First-principles data

At the transition-state theory on r²SCAN+rVV10 (no better than guessing on published processes) level, the initial uptake of tetrakis(dimethylamido)hafnium after the inhibitor pivalic acid (100 Pa; a full layer wherever it stays) on clean Cu(111) vs. amorphous SiO2 with 4.1 OH/nm² (partial pressure of the precursor: 10 Pa) (remark: this method missed its lab check on sticking probabilities; first steps on ideal surfaces, not a film's selectivity; one patch of a glass that a learned potential made; the slab has a lower form; this approach missed its lab check on selectivity; uptake on Cu(111) is rough; uptake on SiO2 may be too high) shows a log10 of the uptake rate on Cu(111) over that on SiO2 (150 °C) of -11.7 and a log10 of the uptake rate on Cu(111) over that on SiO2 (250 °C) of -9.0.